Simulation summary

Q: What does GGA-PBE give for Si6ON7 (P1) (middle pair)?
A: The defect–defect interaction energy (negative if attractive) is -1.072 eV.

Q: What does GGA-PBE give for the hexagonal NbMoN$_{2}$(11-20) surface (P-6m2) (4.4 Å film)?
A: The vacuum work function is 3.69 eV.

Task: estimate the GGA-PBE result for a germanium atom occupying an aluminum lattice site (site 2 of 4) in monoclinic Nb$_{3}$Al$_{8}$ (C2/m) (1 in 24).
Answer: N(E) within ~0.4 eV of E$_{F}$ 0.437 states/eV per atom

Q: What does PBE+D3(BJ) give for a sheet of MgCaCl4 (P2/m) (2 layers)?
A: The E$_{vac}$ − E$_{CBM}$ is 2.76 eV.